Relaxed structures from a DFT study of the aqueous cleavage of the Y-O bond of YCl2(H2O)-OY(OH)2(H2O) (a cluster model of Y2O3) by HCl; 3 further explicit waters, its parts already together

They can include metastable forms and fragments. Learned potentials proposed many of the starting structures.

An intermediate (3 Cl, 13 H, 8 O and 2 Y atoms, singlet), relaxed in B3LYP-D4 in a continuum of water:
26
pbc="F F F"
O 3.679 -0.054 -0.581
Y 1.606 0.145 -0.451
O 0.905 1.656 1.292
O 0.78 -1.512 -1.627
O -0.84 0.779 -0.91
Y -2.432 -0.354 0.672
O -0.852 -0.086 2.208
Cl -3.991 -0.659 -1.489
Cl -3.277 2.124 1.008
Cl -4.032 -1.622 2.295
O 1.76 2.041 -1.898
O -1.269 -2.183 -0.246
O 1.334 -1.239 1.466
H 4.626 -0.054 -0.752
H 0.538 2.507 1.007
H -0.444 -1.97 -0.83
H 1.349 -2.258 -1.864
H 0.157 1.162 1.752
H -1.071 -0.054 3.15
H -1.055 0.555 -1.833
H -0.949 1.745 -0.849
H 2.578 2.562 -1.931
H 1.031 2.68 -1.959
H -1.816 -2.793 -0.764
H 1.232 -2.181 1.258
H 0.455 -0.936 1.875

The products' complex (3 Cl, 13 H, 8 O and 2 Y atoms, singlet), relaxed in B3LYP-D4 in a continuum of water:
26
pbc="F F F"
O -0.492 2.535 0.547
Y 1.494 1.85 -0.567
O 2.935 3.344 -0.974
O -0.1 1.868 -2.322
O 2.086 -0.141 -1.217
Y -1.545 -1.391 0.904
O -0.786 0.374 1.988
Cl -2.209 -0.266 -1.454
Cl -3.983 -1.113 1.867
Cl -0.771 -3.176 2.693
O -2.299 -3.388 -0.261
O 0.54 -1.828 -0.078
O 1.734 0.949 1.606
H -0.778 1.759 1.129
H 3.794 3.296 -1.413
H 0.22 1.662 -3.216
H -0.805 1.203 -2.13
H -1.253 2.764 -0.009
H -1.106 0.556 2.883
H 2.201 -0.35 -2.155
H -2.318 -3.422 -1.231
H -1.991 -4.262 0.029
H 1.111 -2.474 0.364
H 1.166 -1.162 -0.558
H 2.339 0.196 1.688
H 0.817 0.62 1.885

The reactants' complex (3 Cl, 13 H, 8 O and 2 Y atoms, singlet), relaxed in B3LYP-D4 in a continuum of water:
26
pbc="F F F"
O -0.095 -2.229 -0.696
Y -0.132 -1.159 1.183
O -2.43 -0.725 1.682
O -0.446 -2.544 3.102
O -0.226 0.93 0.406
Y 0.998 1.718 -1.295
O 0.614 -0.365 -2.326
Cl 1.351 4.122 -0.276
Cl 2.238 2.242 -3.582
Cl -3.323 1.731 -0.011
O -1.137 2.33 -2.153
O 2.759 0.775 -0.112
O 2.01 -0.985 1.576
H -0.835 -2.761 -1.021
H -3.083 -1.442 1.714
H 0.167 -3.272 3.294
H -1.327 -2.858 3.363
H 1.213 -0.704 -3.007
H -2.838 0.008 1.154
H -1.136 1.29 0.396
H -1.272 3.196 -2.569
H -1.901 2.195 -1.535
H 2.519 0.055 0.592
H 3.553 0.473 -0.578
H 0.332 -1.156 -1.741
H 2.425 -0.863 2.441
